Simulation summary

DFT (r2SCAN) gives Nb₂AgLaO₇ (space group I4̄m2, tetragonal) a bulk elastic modulus of 109 GPa.

DFT (r2SCAN) predicts that CuVTe2 (space group P21/m) has a bulk elastic modulus of 56 GPa.

DFT (r2SCAN) gives Sc4Pd2AuGa (space group R-3m) a bulk elastic modulus of 110 GPa.

DFT (r2SCAN) predicts that GaGdGe₂O₇ (space group P2₁/c, monoclinic) has a bulk elastic modulus of 142 GPa.

DFT (r2SCAN) gives TaNiB (space group Cmcm) a bulk elastic modulus of 273 GPa.

r²SCAN+rVV10 predicts that RhBa₂N (space group P4/mmm, tetragonal) has a bulk elastic modulus of 55 GPa.

DFT (r2SCAN) gives Sn₄MnMg (space group I4/mcm, tetragonal) a bulk elastic modulus of 51 GPa.

DFT (r2SCAN) gives NiZrBC (space group P4/nmm, tetragonal) a bulk elastic modulus of 227 GPa.

DFT (r2SCAN) predicts that Y3AgGa3 (space group C2/m) has a bulk elastic modulus of 76 GPa.

DFT (r2SCAN) predicts that Hf3Fe2In (space group P4/mmm) has a bulk elastic modulus of 120 GPa.

DFT (r2SCAN) gives FeLa₂N₃ (space group Immm, orthorhombic) a bulk elastic modulus of 156 GPa.

DFT (r2SCAN) predicts that Ni₄UP₂ (space group P4₂/mnm, tetragonal) has a bulk elastic modulus of 187 GPa.

DFT (r2SCAN) gives SrAlB3O7 (space group Cmme) a bulk elastic modulus of 198 GPa.

r²SCAN+rVV10 gives moncheite (PtTe₂) a bulk elastic modulus of 57 GPa.

DFT (r2SCAN) gives PtFe₄Zr (space group F4̄3m, cubic) a bulk elastic modulus of 172 GPa.

DFT (r2SCAN) gives La2Ni9In (space group Cmmm) a bulk elastic modulus of 135 GPa.

r²SCAN+rVV10 gives Al₂Sr₂BaP₄ (space group C2/m, monoclinic) a bulk elastic modulus of 39 GPa.

r²SCAN+rVV10 predicts that NdTlTe₂ (space group R3̄m, rhombohedral) has a bulk elastic modulus of 34 GPa.

DFT (r2SCAN) gives Cu₂BaSi (space group R3̄m, rhombohedral) a bulk elastic modulus of 64 GPa.

DFT (r2SCAN) predicts that Tl2Zn(SO4)2·6H2O (space group P21/c) has a bulk elastic modulus of 29 GPa.

DFT (r2SCAN) gives GaRbH₂AsO₄F₃ (space group C2/c, monoclinic) a bulk elastic modulus of 30 GPa.

r²SCAN+rVV10 predicts that C₆H₆CuN₂O₄ (space group C2/c, monoclinic) has a bulk elastic modulus of 32 GPa.

r²SCAN+rVV10 predicts that C₁₂H₁₇NOZn (space group P1̄, triclinic) has a bulk elastic modulus of 11 GPa.

DFT (r2SCAN) gives IrNiV₆ (space group Pm3̄, cubic) a bulk elastic modulus of 235 GPa.